{"compound": "4H-silicon carbide", "system": "rhenium atom occupying a silicon lattice site (ReSi), 4H polytype, hexagonal Si site, charge state +1, 2 unpaired electrons, free-carrier scattering neglected, defect concentration 1×10²⁰ cm⁻³, T = 300 K, RTA", "method": "r2SCAN + T-matrix and Boltzmann transport", "remark": "this method missed its lab check on dopants that give free carriers; the defect's scattering is probably a little low; leaves out scattering by the defect's spin or reorientation", "phonon frequency at 50% thermal conductivity accumulation [THz]": 5.8, "phonon MFP Λ at κ_cum/κ_L = 50% [nm]": 120}
{"compound": "wurtzite zinc oxide", "system": "platinum atom occupying a zinc lattice site (PtZn), neutral, 2 unpaired electrons, Pt relaxed off the site, 1e20 defects/cm³, 300 K, relaxation-time approximation", "method": "PBEsol (partly with r2SCAN force constants) + T-matrix and Boltzmann transport", "remark": "the same calculation in r2SCAN missed its lab check; leaves out scattering by the defect's spin or reorientation; sensitive to a small gap between the defect's levels", "phonon frequency at 50% thermal conductivity accumulation [THz]": 2.8, "phonon MFP Λ at κ_cum/κ_L = 50% [nm]": 33}